YCr3(BO3)4 [R32] | r2SCAN+U (remark: without LO-TO splitting) | maximum zone-center phonon frequency (no LO-TO splitting) 1328 cm⁻¹
As1 Ge3 P2 [C2/m, #12], at T = 600 K | r2SCAN+rVV10 | wavenumber below which vibrational modes carry 50% of the heat current 55 cm⁻¹ | wavenumber below which vibrational modes carry 90% of the heat current 131 cm⁻¹
K1 Sb1 Sn1 [P63mc, #186] | r2SCAN+rVV10 and r2SCAN | isotropic average of the electronic dielectric tensor 9.82
Al1 In3 O6 [R-3, #148] | r²SCAN | mean static relative permittivity εs 10.6 | mean polar phonon frequency 75 meV | average phonon energy ⟨ħω⟩ 46 meV
Hf1 La1 O6 Sb1 [P312, #149] | r²SCAN | rms thermal displacement of O atoms parallel to c at 298 K 0.090 Å | root mean square atomic displacement (O, ⊥ c, 298 K) 0.086 Å
In1 Ir1 O4 [P21/c, #14] | r²SCAN (remark: may be too low, without LO-TO splitting) | high-frequency edge of the phonon DOS 719 cm⁻¹
Ca3Cu2O4Br2 [I4/mmm], at 600 K | r2SCAN+rVV10 | heat-carrier mean free path (median) 2.9 nm | median speed of heat-carrying phonons 2.7 km/s | κ-weighted median phonon relaxation time 1.3 ps
Ag2 As1 Ba2 P1 [P-6m2, #187], at T = 300 K | r2SCAN+rVV10 | heat-carrier mean free path (median) 27 nm | median speed of heat-carrying phonons 2.0 km/s | κ-weighted median phonon relaxation time 12 ps
O4 V2 Zn1 [I41/a, #88], at T = 300 K | r2SCAN+U | lattice contribution to the thermal conductivity parallel to a 26 W/(m·K) | LTC along the b-axis 26 W/(m·K) | κL,c 28 W/(m·K)
NbCoSi [Pnma] | r²SCAN | ωp 1.6 eV | square root of the mean-square Fermi velocity 0.23 ×10⁶ m/s | ω_log 27 meV | ħω̄_2 30 meV | electron-phonon coupling constant λ times mean square phonon energy 100 meV² | energy below which phonons contribute 50% of the EPC constant λ 27 meV
Ag2 Hg1 Se4 Si1 [I-42m, #121] | r2SCAN+rVV10 | heat of formation -0.3 eV per atom
10H-ZnS, electrons | r2SCAN + spin-orbit coupling | Seebeck coefficient α for a doping density of 1e+18/cm³ at 600 K -385 μV/K | Seebeck coefficient α for a doping density of 1e+19/cm³ at 600 K -194 μV/K | Seebeck coefficient α for a doping density of 1e+20/cm³ at 600 K -64 μV/K